DFT results

| formula | space group | case | theory | remark | result |
|---|---|---|---|---|---|
| α-cristobalite SiO2(101) with 4.9 single silanols per nm² | - | F atom (in C5HCuF6O2; bonded to C; one of 6 alike) of the adsorbed product of the step O-H* + Cu(hfac)2 → O-Cu(hfac)* + Hhfac, coverage 0.61 per nm² | r2SCAN ΔSCF on r2SCAN+rVV10 geometries | its lab check passed, but had no case like this; the product may have lower forms | core-level F 1s binding energy (from the vacuum level of the adsorbate-free surface, calibrated to one measured line) 694.22 eV |
| ZB indium phosphide | - | Be$_\text{In}$-S$_\text{P}$, charge 0, C3v symmetry, local vibrational mode: the 2nd highest of 6 | RPBE at r2SCAN's lattice | may lie within the host's longitudinal optical band | harmonic wavenumber (64-site cell, one k-point) 376 cm-1 |
| aqueous [Bi(H3SiO4)(OH)(H2O)5]⁺ | - | distorted pentagonal bipyramidal, singlet, ligand bound by 1 O, protonated at O ×3; ligand, in any protonation state: silicate | ωB97M-V/SMD//B3LYP-D4 with no outer waters | - | Wiberg bond order from Bi to the ligand's O 0.51; Wiberg bond order from Bi to hydroxide 0.67; lowest Wiberg bond order from Bi to water 0.10; highest Wiberg bond order from Bi to water 0.24 |
| a free-standing (0001) film of 6 cation layers cut from wurtzite (P63mc) ZnO | - | 2×2 cell, with 1 × (F⁻ added on the positive face and H⁺ added on the negative face) per 36 Å² cell | r2SCAN+rVV10 | not checked against measurements | mean bond length of O bound to 3 cations (at the polarization's negative face) 1.87 Å; mean Bader charge of O bound to 3 cations (at the polarization's negative face) -1.23 e; mean bond length of OH bound to 3 cations (at the polarization's negative face) 2.03 Å; mean Bader charge of OH bound to 3 cations (at the polarization's negative face) -0.63 e |
| clean (110) facet of In$_{0.5}$Ga$_{0.5}$As | - | etch step CH2F2(g) → CH2F (on 1 As) + F (on 1 Ga) (CH2F2 breaking its C-F bond), simulation box with 1.46 nm² in-plane area | r2SCAN+rVV10 | the alloy is an ordered stand-in | F-C distance at the transition state (a bond that the reaction breaks) 1.89 Å; lower bound on the transition state's imaginary frequency 434 cm-1 |
| Si(100)(2×1)-Br (one Br atop each dimer atom) with 3.4 F per nm² substituted for Br | - | removal of one surface atom as SiF(g), periodic surface cell, 1.18 nm² in area | r2SCAN+rVV10 | not checked against measurements; an upper bound | removal energy (at the easiest site found, with any ligands taken from the surface) 6.12 eV |
| the product complex of the gas-phase abstraction Rh(Me-amd)(CO)2 + O → Rh(CH3NC(CH2)NCH3)(CO)2 + OH | - | triplet; Me-amd: N,N'-dimethylacetamidinate | ωB97X-D3(BJ) | - | entropy at 298 K and 1 bar relative to the separated reactants -119.6 J/(mol K); Rh-O distance (additional bond between the two reactants) 2.14 Å; Rh-O Mayer bond order (additional bond between the two reactants) 0.84; total Hirshfeld charge on the first reactant's atoms 0.45 e; net spin population on the first reactant's atoms 1.73 |
| regular Si-N bond in the near-interface region between nitrided SiO$_{2}$ and the polar faces of 4H-SiC | - | 0.3 Å into the amorphous SiO2 from interface 1, the Si face, (0001), of 4H-SiC against nitrided SiO2, total charge 0, reaction: Si-N + NH3 → Si-NH2 + H-N | RPBE + transition-state theory with a kT/h prefactor | one path at one site in one model; more than one step, with one saddle converged; not checked against measurements | log10 of the zero-point-corrected forward rate per second (at 125 °C) -21.0; log10 of the zero-point-corrected forward rate per second (at 400 °C) -6.9; log10 of the zero-point-corrected reverse rate per second (at 125 °C) 2.9; log10 of the zero-point-corrected reverse rate per second (at 400 °C) 7.2 |
| HfO$_{2}$ in the polar orthorhombic Pca2_1 structure with S substituted on 1.56% of the anion sites | - | fully relaxed Hf$_{32}$O$_{63}$S supercell, single-domain, x_1 along the long axis and x_3 along P, with P referenced to fluorite | DFT (LDA) | not checked against measurements | elastic constant C44 93 GPa; elastic constant C55 101 GPa; elastic constant C66 140 GPa |
| bulk NiF2 | P42/mnm | etch reaction NiF2(s) + 2 HBr(g) → NiBr2(g) + 2 HF(g) | HSE06-D3(BJ)//r2SCAN+rVV10 | only r2SCAN+rVV10 has a lab check's verdict | overall reaction energy per atom removed 1.72 eV |
| tungsten disulfide | P6$_{3}$/mmc | 2H polytype, pure shear stress on the (0001) plane in the [1-100] direction | r2SCAN+rVV10 | - | stiffness of the softest long-wavelength acoustic wave (at 5.2% shear strain) 0.8 GPa |
| near-interfacial V_O defect containing 2 added F atoms, a-HfO$_{2}$ on a-Al$_{2}$O$_{3}$ | - | at a depth of 0.1 Å in amorphous Al$_{2}$O$_{3}$ from interface 1 | HISS | one site in one model; the defect moves or rebonds away from this site; a lower structure may be missing; includes a wider rearrangement of the stack; its depth differs with its charge; not checked against measurements | binding energy (positive if bound) relative to 2 free F atoms (charge +2 before and after) 6.09 eV; binding energy (positive if bound) relative to 2 free F atoms (Fermi level at the VBM of amorphous HfO2) 6.09 eV; binding energy (positive if bound) relative to 2 free F atoms (Fermi level at mid-gap of amorphous HfO2) 8.72 eV |
| Ir(111), with a quarter layer of O in fcc hollows (2×2) | - | band of the bend of CH bonded to two C and Ru (the 5th highest in wavenumber of 6 such; 2 modes per cell) at the reacting site after the step RuCp2 → Ru(C5H5)* + C5H5*, 1.0 nm² cell | rev-vdW-DF2 | not checked against measurements; the product may have lower forms | infrared intensity (per cell, field normal to the surface) 0.7 km/mol |
| wurtzite GaN | P63mc | F on N's site next to Mn on Ga's site, charge +2, spin 2, about Cs symmetry, nucleus: Ga with 4 N at 1.93 to 1.95 Å, 3.25 Å from the atom with the most spin, mean of 2 alike | DD-PBE0 on HSE06 geometries | the isotropic part lacks core polarization | isotropic ⁶⁹Ga hyperfine coupling a 17.3 MHz; axial ⁶⁹Ga hyperfine coupling b (A∥ = a + 2b) 1.28 MHz |
| one substitutional Pt in the first layer of Ni(111) in its ferromagnetic state | - | - | r2SCAN+rVV10 on rescaled rev-vdW-DF2 geometries | the same calculation in rev-vdW-DF2 missed its lab check on pure metals | substitution energy (Pt taken from solid Pt, Ni returned to ferromagnetic solid Ni) -0.67 eV; segregation energy (from the like site 4.0 Å deep, negative if this site is favored) -0.46 eV |
| Zn$_{2}$SnO$_{4}$ (P$_{4122}$) with 25% Ti substitution for Sn (3.1×10²¹ cm⁻³) | - | neutral dopants in a periodic supercell, undoped r2SCAN lattice parameters, without SOC | LAK on r2SCAN geometries | the same calculation in HSE06 missed its lab check | calculated change in the band gap on doping (between the host-like band edges) 0.317 eV |
| Mo(CH$_{3}$NCH$_{2}$)* on Si-terminated Mo$_{3}$Si(110) precovered with 17.7 Si*/nm² | - | slab area 1.35 × 10⁻¹⁴ cm² per cell | rev-vdW-DF2 | this method missed its lab check on clean surfaces; the surface itself rearranges; the search may have missed a lower arrangement of the layer | formation energy (against Mo(s), CH4(g), NH3(g) and H2(g)) 1.51 eV; change in adsorption energy from the clean surface (positive if weaker) -0.65 eV |
| CuCl(110) surface | - | ligand transfer Cl* + SiI(CH3)3 → I* + SiCl(CH3)3, which hands I to a top Cu atom (originally bonded to 3 Cl), periodic surface cell, 1.60 nm² in area | ωB97M-V//r2SCAN+rVV10 | r2SCAN+rVV10 missed its lab check on barriers; the whole slab distorted, so it may not be the real surface | activation barrier (from the adsorbed state) 1.19 eV; transition-state energy (relative to the separated reactants) 0.44 eV; reverse barrier (from the adsorbed products) 0.95 eV; overall barrier (largest rise from any state to a later one, desorption included) 1.19 eV |
| wurtzite AlN with 8.33% Ca and 8.33% Ti on the cation sublattice | - | (0001) layer under equibiaxial strain of -2%, one Al$_{40}$Ca$_{4}$Ti$_{4}$N$_{48}$ special quasi-random cell, domain-wall-free polarity inversion through the h-BN-like layered structure | DFT (r2SCAN) | not checked against measurements | switching barrier 528.4 meV per formula unit; energy of the reversed state relative to the start, with the dopants left in place 14.5 meV per formula unit; spontaneous polarization (half the charge switched along c) 136.5 μC/cm² |
| HF-mediated Al–Sb bond scission in the AlSb model cluster AlCl2(H2O)-SbH2 in water | - | explicit solvation by 3 further H2O, 1 mol dm⁻³ etchant, mechanism in which the metal first coordinates the new ligand | PBE0-D3(BJ)/SMD//B3LYP-D4 | this method missed its lab check; the change with temperature is unreliable; the metal has fewer neighbors than in many solids, so may react far more easily than its film; the metal may hold too few waters; ωB97M-V's barriers on metals are below measured ones | log10 of the Eyring rate per bond in s⁻¹ (80 °C, 1 mol/L of etchant) 4.8 |
| bare anatase TiO$_{2}$(101) surface | - | reaction Ti* + CF3COOH(g) → Ti(CF3COO)* + H* (on O) at a top Ti atom (originally bonded to 5 O), periodic surface cell, 1.55 nm² in area | ωB97M-V//r2SCAN+rVV10 | not checked against measurements | reaction energy of the ligand's uptake -1.50 eV |
| gas-phase dissociative ionization e⁻ + P(OH)(OiPr)2 → P(OiPr)2 + OH⁺ + 2 e⁻ | - | - | PBE0-D3(BJ)//ωB97X-D3(BJ) | not checked against measurements | thermochemical threshold energy at 0 K 17.25 eV |
| cubic diamond (Fd-3m) with 0.781% substitution of C by Te (dopant density 1.4×10²¹ cm⁻³) | - | neutral dopant in a 3m configuration, repeated periodically, cell clamped at the dopant-free r2SCAN lattice, SO coupling ignored | DFT (r2SCAN) | not checked against measurements; another form is close in energy, and other methods may prefer it | shift of the valence band edge on doping (aligned at the host's cores) 0.045 eV; spectral weight kept by the valence band edge 94 %; share of the valence band edge on Te 3.5 % |
| (CH3)2NNH2 adsorbed on Mo(110) precovered with 2.3 acac per nm² | - | 1.75 nm² cell, acac: acetylacetonate | rev-vdW-DF2 | this method missed its lab check on clean surfaces; the layer has a lower arrangement that the search missed | adsorption energy (negative if bound) -1.20 eV |